Calculated properties

amorphous InGaZnO4, O atom (neighbours Ga at 1.93 Å (which has 5 O), Ga at 2.09 Å (5 O), In at 2.14 Å (5 O); H at 1.77 Å; 1.78 Å from the defect) at an O vacancy holding one H (charge 0; as H on metal; the missing O was bonded to 1 In, 1 Ga and 1 Zn; nearest metals Ga at 1.6 Å, In at 1.8 Å, Ga at 2.6 Å, Ga at 3.5 Å and Ga at 3.6 Å)
functional: HSE06 on r2SCAN geometries
remark: a learned potential made the glass; the structure isn't a minimum in HSE06; this form is never the stable one in HSE06
local s spin magnetization inside the PAW sphere: 0.004 electrons
p component of the local spin magnetization in the PAW sphere: 0.048 electrons